DFT results

crystal	theory	remark	W–V pair migration energy along [001] (Mo sites) [eV]	W–V pair migration energy along [1-50] (Mo sites) [eV]	migration activation energy E_m of interstitial(cy) W parallel to [001] [eV]
W diffusion along the Σ13 (510)[001] symmetric tilt grain boundary in bcc Mo	r2SCAN meta-GGA	this method missed its lab check	1.43	3.17	1.50